Simulation summary

Within DFT (LDA), tetragonal (P42/nmc) HfO2 with Gd on 12.5% of the cation sites, Ce on 6.25% of the cation sites and compensating vacancies on 3.12% of the O sites (stress-free, one quasi-random Hf26Gd4Ce2O62 cell) (remark: not checked against measurements; the tetragonal cell is distorted, and is tetragonal only on average) is found to have a mean electronic dielectric constant of 5.28.